At the rVV10 level, Pb2MgI6 (lead magnesium iodide) (P-31m) shows an E_f of -1.12 eV atom⁻¹.
At the rSCAN level, KLiO (F-43m) shows an E_f of -1.14 eV atom⁻¹.
According to r2SCAN meta-GGA, BaAuGa2Si (barium gold gallium silicide) (I4mm) has an E_f of -0.53 eV atom⁻¹.
At the TPSS level, Ti2NiB2 (titanium nickel boride) (P4/mbm) shows an E_f of -0.76 eV atom⁻¹.
According to r²SCAN+rVV10, NbNO (I41md) has an E_f of -1.94 eV atom⁻¹.
At the MS1 level, InAl2AsBi2 (P3m1) shows an E_f of -0.06 eV atom⁻¹.
According to PET-OMat-S (machine-learned potential), Pt2Ni2AgIrAl6 (I4mm) has an E_f of -0.68 eV atom⁻¹.
According to PET-OMat-S (machine-learned potential), intermetallic NiRhCu8 (P2/m) has an E_f of 0.01 eV atom⁻¹.
At the r²SCAN+SOC level, Ga4NP2Sb (P3m1) shows an E_f of -0.17 eV atom⁻¹.
According to vdW-DF-cx, Cd2Mg3ZnTe6 (cadmium magnesium zinc telluride) (P1) has an E_f of -0.58 eV atom⁻¹.
At the PET-OMAD-S (machine-learned potential) level, Li5Cu3 (P4/mmm) shows an E_f of 0.03 eV atom⁻¹.
According to DFT-LDA, Cd4Hg4S7Se (P3m1) (remark: doubtful: it includes the strain energy of another functional's geometry) has an E_f of -0.45 eV atom⁻¹.